La-Pd-Zn compound La$_{2}$Pd$_{3}$Zn$_{6}$ (space group P$\bar{6}$2m) by r2SCAN meta-GGA -> formation energy -0.53 eV/atom
Mn-Fe-Ga compound MnFeGa (space group I4mm) by DFT (PBEsol) -> formation energy -0.13 eV/atom
tetragonal SrZrO3 (space group I4/mcm) by HSE06 hybrid DFT -> formation energy -3.46 eV/atom [expt.: SrZrO3 (Pnma): formation enthalpy = -1767.3 kJ/mol (298 K)]
strontium cadmium bismuth antimonide (Sr$_{4}$Cd$_{2}$BiSb$_{3}$) (space group Cm) by DFT (PBEsol) -> formation energy -0.82 eV/atom
W-Pt-Cu compound W$_{4}$Pt$_{5}$Cu (space group P4/mmm) by MACE-MPA-0 (machine-learned potential) -> formation energy -0.21 eV/atom
gallium bismuth antimonide (Ga$_{4}$BiSb$_{3}$) (space group P$\bar{4}$3m) by r2SCAN meta-GGA -> formation energy -0.18 eV/atom
rubidium trichlorostannate (space group Amm2) by rev-vdW-DF2 (remark: doubtful: it includes the strain energy of another functional's geometry) -> formation energy -1.56 eV/atom
titanium indium bismuth nitride (Ti$_{4}$InBiN$_{2}$) (space group P$\bar{6}$m2) by N12 (remark: doubtful: it includes the strain energy of another functional's geometry) -> formation energy -0.96 eV/atom
calcium magnesium sulfide (CaMgS$_{2}$) (space group Cmcm) by rSCAN (remark: doubtful: it includes the strain energy of another functional's geometry) -> formation energy -1.97 eV/atom
yttrium silver lead sulfide (YAgPb$_{2}$S$_{4}$) (space group P2/m) by DFT (PBEsol) -> formation energy -0.90 eV/atom
Sr-Au-Bi compound Sr$_{2}$Au$_{2}$Bi (space group Cmmm) by r2SCAN+SOC -> formation energy -0.88 eV/atom
Sc-Ti-Ga compound ScTi$_{2}$Ga$_{4}$ (space group I4/mmm) by DFT (PBEsol) -> formation energy -0.57 eV/atom
Hf$_{2}$Ta$_{3}$NbW$_{2}$Si$_{4}$ (space group Pm) by PET-OMAD-S (machine-learned potential) -> formation energy -0.54 eV/atom
Ba$_{7}$Sb$_{4}$O (space group C2/m) by DFT (PBEsol) -> formation energy -1.27 eV/atom
WTiSi2C4 (space group P3m1) by rev-vdW-DF2 (remark: doubtful: it includes the strain energy of another functional's geometry) -> formation energy -0.01 eV/atom
LaScCo$_{2}$GeSi (space group Imm2) by HSE06 hybrid DFT -> formation energy -0.55 eV/atom
Au-Ag compound Au$_{4}$Ag$_{5}$ (space group I4/mmm) by PET-OMat-S (machine-learned potential) -> formation energy -0.06 eV/atom
Sn2Pb3Se5S (space group C2/m) by r2SCAN meta-GGA -> formation energy -0.49 eV/atom
tantalum cobalt telluride (TaCoTe$_{2}$) (space group P2$_{1}$/c) by HSE06+D3(BJ) (remark: doubtful: it includes the strain energy of another functional's geometry) -> formation energy -0.26 eV/atom
Hf$_{4}$Zr$_{4}$Ir$_{4}$CoNi$_{3}$ (space group P$\bar{4}$3m) by r2SCAN+rVV10 (remark: doubtful: it includes the strain energy of another functional's geometry) -> formation energy -0.67 eV/atom
Bi4SnSiO10 (space group Cm) by r2SCAN meta-GGA -> formation energy -1.72 eV/atom
cesium titanium telluride (CsTiTe$_{2}$) (space group C2/c) by SCAN+rVV10 -> formation energy -1.02 eV/atom
magnesium lead iodide (MgPb$_{2}$I$_{6}$) (space group C2/m) by r2SCAN+D3(BJ) -> formation energy -1.14 eV/atom
Sr$_{2}$Ag$_{4}$TeS$_{3}$ (space group Amm2) by HSE06 hybrid DFT -> formation energy -0.85 eV/atom
tetragonal zircon BiVO4 (space group I41/amd) by r2SCAN meta-GGA -> formation energy -2.12 eV/atom
Hf-Ta-Zr-V compound Hf$_{3}$Ta$_{3}$Zr$_{2}$V (space group R3) by vdW-DF3-opt1 -> formation energy 0.10 eV/atom
tetragonal Rh4NiZnIn2 intermetallic (space group P4/mmm, No. 123) by HSE06 hybrid DFT (remark: doubtful: it includes the strain energy of another functional's geometry) -> formation energy -0.53 eV/atom
nickel bismuth telluride (NiBiTe) (space group Pmn2$_{1}$) by HSE06 hybrid DFT (remark: doubtful: it includes the strain energy of another functional's geometry) -> formation energy -0.21 eV/atom
lanthanum nickel oxide (La$_{2}$Ni$_{2}$O$_{5}$) (space group C2/c) by HSE06 hybrid DFT -> formation energy -2.54 eV/atom
LuHOSe (space group P2$_{1}$/m) by AM05 (remark: doubtful: it includes the strain energy of another functional's geometry) -> formation energy -1.96 eV/atom
Cd4Zn2S3Te3 (space group Cm) by r2SCAN meta-GGA -> formation energy -0.62 eV/atom
Ta-Co-Ni-Al compound Ta$_{8}$Co$_{3}$NiAl$_{12}$ (space group R$\bar{3}$m) by DFT (PBEsol) -> formation energy -0.41 eV/atom